Within LDA, a two-dimensional (2D) nanosheet of tin arsenide (SnAs) is found to have an electron affinity of 4.1 eV.
Within HSE06, Cd2HgSeTe2 (010) (space group No. 36) (11.7 Å thick layer) is found to have an electron affinity of 4.1 eV.
Cd2SeTe (110) (space group No. 122) (8.9 Å thick layer) was studied in r2SCAN+D3(BJ), where its electron affinity equals 4.0 eV.
Within PBEsol, SnGe3 (110) (space group No. 25) (slab thickness 3.5 Å, H-passivated) is found to have an electron affinity of 3.2 eV.
RbCl2F (010) (space group No. 8) (4.6 Å thick layer) was studied in HSE06, where its electron affinity equals 2.7 eV.
The (001) surface of Bi3GaO6 (space group P21/c) (8.1 Å film) was studied in HSE06, where its electron affinity equals 2.3 eV.
Within BLYP, the (010) surface of TiSi2C3 (space group Imm2) (9.6 Å film) is found to have an electron affinity of 4.8 eV.
MgCdSSe (010) (space group No. 26) (14.4 Å thick layer) was studied in PBEsol+D3, where its electron affinity equals 4.1 eV.
A two-dimensional (2D) nanosheet of PtSe2Br2 (space group No. 12) (2-layer-thick film) was studied in r2SCAN+D3(BJ), where its electron affinity equals 5.3 eV.
ZnAlAsSe (11-20) (space group No. 160) (4.0 Å thick layer) was studied in HSE06, where its electron affinity equals 3.0 eV.
Within PBEsol, ilmenite-type calcium stannate (11-20) (5.5 Å thick layer) is found to have an electron affinity of 3.8 eV.
Within LDA, the (100) surface of Pb5Se4Te (space group I4/mmm) (8.7 Å film) is found to have an electron affinity of 4.1 eV.